Calculated properties

r2SCAN predicts that a free-standing 2.97 nm thick (111) film of OsSi [Pm-3m] (35 atomic layers, both faces Si-terminated, 300 K, current along [10-1], by projection on atomic spheres) has a proportion of conductance from surface states in the ballistic limit (weight within 5 Å of the surface exceeding 75%) of 2 %. r2SCAN predicts that a free-standing 2.84 nm thick (10-10) film of Ni2Al3 [P-3m1] (25 atomic layers, both faces Al-terminated, 300 K, current along [1-210], by projection on atomic spheres) has a proportion of conductance from surface states in the ballistic limit (weight within 5 Å of the surface exceeding 75%) of 0.0 %.